First-principles data

DFT-PBEsol run on Cu2CdSiO4 in C2/m (remark: doubtful) finished: hole mass (harmonic mean over directions) = 1.883 m_e
DFT-HSE06 run on orthorhombic Ga5N4P in #44 finished: formation energy = -0.40 eV per atom